compound & system & functional & remark & result \\
\hline
Langmuir–Hinshelwood step NH$_{3}$* + Br* → NH$_{2}$* + HBr* on the (321) surface of Mo precovered with 6.3 Br per nm² & 1.11 nm² cell & r2SCAN+rVV10//rev-vdW-DF2 & not checked against measurements; the layer rearranges into a higher form than its reference, and a lower one may exist & reaction energy (each species adsorbed separately) 1.42 eV \\
pristine (001) facet of C54-type TiSi$_{2}$ & C atom (bonded to 3 H and B) of intact adsorbed BMe3, coverage 0.64 per nm² & r2SCAN+rVV10 & the thin slab distorts; the surface is metastable, as it has a lower form; a bond of the surface opens & shortest bond length C-H 1.10 Å; longest bond length C-H 1.11 Å; bond length C-B 1.64 Å; height above the adsorbate-free surface's top heavy atom 2.4 Å \\
O vacancy near the interface of SiO$_{2}$ on the polar faces of 4H-SiC & 3.1 Å into the amorphous SiO2 from interface 1, the Si face, (0001), of 4H-SiC against SiO2, total charge 0, reaction: Si-Si + NH3 → Si-NH2 + H-Si & DFT-r2SCAN & one path at one site in one model; the bonds that change differ from those named; an end point may not be fully relaxed; the reactants have a lower arrangement; the products have a lower arrangement; not checked against measurements & reaction energy (final less initial state) -0.90 eV \\
H$_{3}$PO$_{4}$-mediated Ge–O bond scission in the GeO$_{2}$ model cluster Ge(OH)$_{3}$-OGe(OH)$_{3}$ in water & no further explicit waters, etchant at 1 mol/L, associative path & ωB97M-V/SMD//B3LYP-D4 & this method missed its lab check & Gibbs energy of the reactant complex relative to the separated reactants (25 °C) -8.6 kJ/mol; Gibbs energy of the first transition state relative to the separated reactants (Ge-O forms and H transfer, 25 °C) 25.7 kJ/mol; Gibbs energy of the intermediate relative to the separated reactants (adduct, 25 °C) 20.9 kJ/mol; Gibbs energy of the second transition state relative to the separated reactants (Ge-O breaks, 25 °C) 21.5 kJ/mol; Gibbs energy of the product complex relative to the separated reactants (25 °C) 3.1 kJ/mol \\